Computed values

Within HISS, Cr2F8NiSr (Cmmm) is found to have a magnetic moment of 0.83 μB per atom.
MnCoNi2 (Pmmm) (-0.75% biaxial strain in the (001) plane) was studied in r2SCAN+rVV10, where its magnetic moment equals 0.00 μB per atom.
Cs2I6U (P-3m1) was studied in HSE06, where its magnetic moment equals 0.22 μB per atom.
Mn2Pd5Sb (I4/mmm) was studied in HSE06, where its magnetic moment equals 0.00 μB per atom.
Within WC, NiPt (Amm2) (+0.5% uniaxial strain parallel to [001]) is found to have a magnetic moment of 0.54 μB per atom. In the lab, unstrained NiPt (disordered, Fm-3m) shows a saturation moment per atom of 0.25 μB (disordered, vibrating sample magnetometer).
Co2Fe5 (C2/m) (+3% uniaxial strain parallel to [010]) was studied in r2SCAN, where its magnetic moment equals 2.42 μB per atom.
F6NiTa (I4/mmm) was studied in PBEsol+U, where its magnetic moment equals 0.12 μB per atom.
CuFeGa2 (P4/mmm) (+1.2% uniaxial strain parallel to [001]) was studied in PBEsol, where its magnetic moment equals 0.40 μB per atom.
Within MS1, Nb2RuIrO8 (Imm2) is found to have a magnetic moment of 0.08 μB per atom.
Within LDA, FeNiPd (Imm2) is found to have a magnetic moment of 1.23 μB per atom.
Within BLYP, Fe6Ge6Hf (P6/mmm) (-0.8% equibiaxial strain in (10-10)) is found to have a magnetic moment of 0.66 μB per atom.
Within PBEsol+SOC, CoFe4In2 (R-3m) (+1.5% uniaxial strain parallel to [0001]) is found to have a magnetic moment of 1.43 μB per atom.
CoRh (P-3m1) was studied in TASK, where its magnetic moment equals 1.36 μB per atom.
Ag2Al4CoPt (P4mm) was studied in LDA, where its magnetic moment equals 0.03 μB per atom.
CoPtNi (P3m1) (-1.5% biaxial strain in the (11-20) plane) was studied in r2SCAN, where its magnetic moment equals 0.96 μB per atom.
Within r2SCANh, AuF6Ru (P-31c) is found to have a magnetic moment of 0.38 μB per atom.